Simulation summary

Ta2S9 in P-1
functional: r2SCAN's bands fitted to HSE06's (with spin-orbit coupling)
E_CBM − E_VBM of the bands used (HSE06+SOC): 1.74 eV

Ga2SiS in I-42d
functional: strained cells' levels (r2SCAN, without spin-orbit coupling)
electron deformation potential: 2.9 eV

La2CuSi in Amm2
functional: DFT-r2SCAN
net magnetic moment μ: 0.2 Bohr magnetons per atom

Y4CN in Imma
functional: G0W0@r2SCAN
τ_e at 2 eV (G₀W₀): 2.2 fs
G0W0 electron inelastic scattering length at 2 eV: 0.7 nm
G0W0 electron inelastic scattering length at 5 eV: 0.3 nm
G0W0 hole lifetime at 2 eV: 4.5 fs
hot-hole inelastic mean free path λ_h at 2 eV from one-shot GW: 0.7 nm

AuAsS in Pca21
functional: DFT-HSE06
calculated min. direct gap: 1.09 eV

NaGaP in C2/m
functional: DFT-r2SCAN
formation enthalpy: -0.5 eV atom⁻¹

Fe5Al8 in I-43m, gap: HSE06
functional: Meep, on r2SCAN
mask ΔBF between two pitches: 10.6 nm
image contrast of the mask's dense lines: 90.9 %

NdBiO2Cl2 in P4/nmm
functional: DFT-r2SCAN
ρ: 6.72 g/cc
energy relative to the most stable decomposition products: 25 meV atom⁻¹

Hf6ON in R-3
functional: DFT-r2SCAN
mean atomic volume: 17 Å^3/atom

Dy3Al4 in P-4m2
functional: DFT-r2SCAN
mean atomic volume: 24 Å^3/atom

Bi2SeS2 in R-3m
functional: DFT-HSE06
calculated min. direct gap: 1.35 eV

Mg2Ge3O8 in P63mc
functional: DFT-HSE06
calculated min. direct gap: 4.80 eV